DFT results

When an O atom (bonded to 3 La at 2.26 to 2.56 Å; 2.4 Å from the defect's centre; 5.3 Å into the amorphous La2O3 from the interface) at an O vacancy (charge +1; spin moment 1 μB; 3.5 Å into the amorphous La2O3 from the interface) in a stack of amorphous La2O3 on amorphous HfO2 is calculated with PBEsol ΔSCF on HSE06 geometries (remark: atoms' shifts narrowly missed their lab check; one small model of the interface), the O 1s ΔBE (initial-state part, ref. mean BE inside a-La2O3 without the defect) is -0.08 eV and the screening contribution to the O 1s binding-energy shift with respect to the average inside the a-La2O3 without the defect is -0.19 eV.
When N on O's site next to interstitial H in θ-Al2O3 (space group C2/m) (in its lowest form at each charge) is calculated with HSE06 (remark: the pair may not be bound; not checked against measurements), the relaxation volume at charge +2, Fermi level at the top of the valence band is 6.7 Å3, the charge-state +2 relaxation volume, Fermi level pinned to the conduction band edge is 21.3 Å3, the strain derivative of the defect formation energy, dE_f/dε, for biaxial tension in the (001) plane, q = +2, EF at the VBM is -297 meV/% and the formation energy change per unit tensile strain under [100] uniaxial stress, q = +2, EF at the valence band maximum is -156 meV/%.
When the reaction O-H* + InMe3 → O-InMe2* + CH4 (first ligand exchange) on AlN(10-10) with full OH coverage of the surface Al sites and full H coverage of the surface N sites (one per site) (periodic surface cell, 0.93 nm²) is calculated with transition-state theory on r2SCAN+rVV10 (remark: this method missed its lab check on barriers), the log10(rate/s⁻¹) per free site from the gas at 1 Torr, 200 °C is 4.1, the log10(rate/s⁻¹) per free site from the gas at 1 Torr, 300 °C is 3.3, the log10(rate/s⁻¹) per free site from the gas at 1 Torr, 400 °C is 2.7, the common logarithm of the rate constant in s⁻¹ for the adsorbed reactant to cross the barrier at 100 °C is 6.4, the common logarithm of the rate constant in s⁻¹ for the adsorbed reactant to cross the barrier at 200 °C is 7.7 and the common logarithm of the rate constant in s⁻¹ for the adsorbed reactant to cross the barrier at 300 °C is 8.6.
We ran r2SCAN+rVV10 on the band of the O-H stretch of hydrogen-bonded OH bonded to Ga and In (one mode per cell) at the reacting site before the step O-H* + AlMe3 → O-AlMe2* + CH4 on a-InGaZnO4 terminated by OH at an areal density of 6.9 nm⁻² (supercell cross-section 1.2 nm²) (remark: not checked against measurements; one small patch, and a learned potential made the glass) and found that its integrated IR absorption intensity per cell, polarised along the surface normal is 9.3 km/mol.
We ran LDA on ferroelectric ZrO2 (space group Pca2_1) doped with aluminum at 12.5% of the cation sites in clusters of neighboring atoms and compensated by vacancies at 3.12% of the oxygen sites (homogeneous switching via polar/spacer layer exchange, stress-free Zr28Al4O62 cell) (remark: the same calculation in r2SCAN+rVV10 missed its lab check; real films switch at far lower fields) and found that its forward-switching intrinsic Ec, from the steepest gradient of the energy–polarization path is 9.2 MV/cm and its Ec (intrinsic, max. path slope, backward) is 8.0 MV/cm.
We ran r2SCAN+rVV10//rev-vdW-DF2 on the reaction Rh(C2H4)2(Cp)* → Rh(C2H4)2* + (Cp)* on Rh(211) precovered with 7.9 NH per nm² (1.78 nm² cell) (remark: the same calculation in rev-vdW-DF2 missed its lab check on clean surfaces' barriers; any barrier to entering the layer is left out; the slab's lower magnetic state isn't used) and found that its apparent activation energy relative to the gas-phase reactant is -0.45 eV.
We ran r2SCAN + Boltzmann transport with a constant relaxation time on Mg3Pt (space group P63cm) (cell and coordinates from the r²SCAN meta-GGA) (remark: this method missed its lab check on Hall coefficients for a constant mean free path; may not be converged) and found that its normal Hall coefficient at 295 K (low field along a, negative for n-type conduction) is 3.83 ×10⁻¹⁰ m³/C, its RH (ordinary, B → 0, B ∥ c, T = 295 K, negative if electron-like) is 0.734 ×10⁻¹⁰ m³/C and its orientationally averaged weak-field ordinary Hall coefficient at 295 K is 2.80 ×10⁻¹⁰ m³/C.
We ran PBEsol on atomic O_ads on the (111) face of Al (space group Fm-3m) (O adsorbed at the close-packed B step (triangular microfacet), coordinated to 2 Al at its upper edge and 1 at its base, one adsorbate every 8.5 Å along the step, unreconstructed stepped (332) with 13.1 Å wide terraces) (remark: not checked against measurements) and found that its energy relative to the most stable terrace site is 0.08 eV.